Simulation summary

[DFT-PBEsol] WZ aluminum arsenide: lowest optical phonon frequency at Γ (imaginary shown as negative) = 67.08 cm⁻¹
[MACE-MPA-0 (machine-learned potential)] GeS (R3m), -4.5% biaxial strain in the (0001) plane, other dimensions held: lowest optical phonon frequency at Γ (imaginary shown as negative) = 170.7 cm⁻¹
[PBE+U+D3(BJ)] AgCu3O2 (R-3m): lowest optical phonon frequency at Γ (imaginary shown as negative) = 61.63 cm⁻¹
[PET-MAD-S 1.6 (machine-learned potential)] BaLaAuSi3 (Amm2): lowest optical phonon frequency at Γ (imaginary shown as negative) = 39.84 cm⁻¹
[DFT (LDA)] Ga4P3As (Pmm2): lowest optical phonon frequency at Γ (imaginary shown as negative) = 77.54 cm⁻¹
[DFT-PBEsol] CdZnTe2 (R3m): lowest optical phonon frequency at Γ (imaginary shown as negative) = 33.89 cm⁻¹
[SevenNet-l3i5 (machine-learned potential)] Bi3Sb5 (R3m): lowest optical phonon frequency at Γ (imaginary shown as negative) = 33.21 cm⁻¹
[SevenNet-0 (machine-learned potential)] HgZnSe2 (P3m1): lowest optical phonon frequency at Γ (imaginary shown as negative) = 33.93 cm⁻¹
[DFT (LDA)] PtS2 (P-3m1): lowest optical phonon frequency at Γ (imaginary shown as negative) = 297.8 cm⁻¹
[WC] CaCd2S3 (Cmmm): lowest optical phonon frequency at Γ (imaginary shown as negative) = -113.3 cm⁻¹
[DFT-PBEsol] carbon, 2D sheet, -1.6% in-plane biaxial strain: lowest optical phonon frequency at Γ (imaginary shown as negative) = 873.1 cm⁻¹
[MACE-MPA-0 (machine-learned potential)] NaAu3S2 (Fd-3m): lowest optical phonon frequency at Γ (imaginary shown as negative) = -27.87 cm⁻¹
[DFT-PBEsol] Mg2Zn2S3Se (P3m1), biaxially strained by +1.6% in the (0001) plane, cell otherwise fixed: lowest optical phonon frequency at Γ (imaginary shown as negative) = 54.72 cm⁻¹, average high-frequency dielectric constant = 5.293, n_∞ (orientational average) = 2.300
[SevenNet-0+D3(BJ) (machine-learned potential)] titanium trichloride, 2D sheet: lowest optical phonon frequency at Γ (imaginary shown as negative) = 17.16 cm⁻¹
[DFT-r2SCAN] cadmium gallate spinel, under biaxial strain of +1% in the (001) plane: lowest optical phonon frequency at Γ (imaginary shown as negative) = 129.1 cm⁻¹, average high-frequency dielectric constant = 4.124, n_∞ (orientational average) = 2.031
[PET-OMat-S (machine-learned potential)] BaSrMgReO6 (F-43m): lowest optical phonon frequency at Γ (imaginary shown as negative) = 54.82 cm⁻¹
[PET-OMat-S (machine-learned potential)] FeNiSbCl (P3m1): lowest optical phonon frequency at Γ (imaginary shown as negative) = 53.78 cm⁻¹
[PET-OMat-S (machine-learned potential)] SrCaPbFeO6 (F-43m): lowest optical phonon frequency at Γ (imaginary shown as negative) = -205.0 cm⁻¹
[PET-OMat-S+D3(BJ) (machine-learned potential)] ZnTiO3 (Pna21): lowest optical phonon frequency at Γ (imaginary shown as negative) = 83.53 cm⁻¹
[DFT-PBEsol] K2HgO2 (I4/mmm), +1% uniaxial strain along [110]: lowest optical phonon frequency at Γ (imaginary shown as negative) = 80.08 cm⁻¹, average high-frequency dielectric constant = 3.151, n_∞ (orientational average) = 1.775
[DFT-PBE] MgTiO3 (R3m): lowest optical phonon frequency at Γ (imaginary shown as negative) = -84.45 cm⁻¹
[MACE-MPA-0 (machine-learned potential)] HfZrVN3 (I4mm): lowest optical phonon frequency at Γ (imaginary shown as negative) = 105.7 cm⁻¹
[MACE-MPA-0 (machine-learned potential)] ordered HgS0.875Se0.125 (P3m1): lowest optical phonon frequency at Γ (imaginary shown as negative) = 13.35 cm⁻¹
[MACE-MPA-0 (machine-learned potential)] GeTeS4 (Cmmm): lowest optical phonon frequency at Γ (imaginary shown as negative) = -88.32 cm⁻¹
[PET-OMat-S+D3(BJ) (machine-learned potential)] BiSb3S6 (R3m): lowest optical phonon frequency at Γ (imaginary shown as negative) = 21.28 cm⁻¹
[DFT-PBEsol] In3GaN3As (P3m1), shear strain of +3% between the [0001] and [11-20] directions: lowest optical phonon frequency at Γ (imaginary shown as negative) = 22.30 cm⁻¹
[PET-OMat-S (machine-learned potential)] HfZr2Ga (Fm-3m): lowest optical phonon frequency at Γ (imaginary shown as negative) = 106.3 cm⁻¹
[PET-MAD-S 1.6 (machine-learned potential)] HfScN2 (P4/nmm): lowest optical phonon frequency at Γ (imaginary shown as negative) = 110.2 cm⁻¹
[PET-OMAD-S+D3(BJ) (machine-learned potential)] InGaSe2 (P-3m1), -1.2% biaxial strain in the (0001) plane: lowest optical phonon frequency at Γ (imaginary shown as negative) = 21.49 cm⁻¹
[DFT-PBE] Na2Li2OS (R-3m) (remark: doubtful): lowest optical phonon frequency at Γ (imaginary shown as negative) = -204.8 cm⁻¹
[PET-MAD-S 1.6 (machine-learned potential)] GeGa2Te4 (I-4m2): lowest optical phonon frequency at Γ (imaginary shown as negative) = -106.1 cm⁻¹
[GFN1-xTB (tight binding)] GaB3N2P2 (P3m1): lowest optical phonon frequency at Γ (imaginary shown as negative) = 119.5 cm⁻¹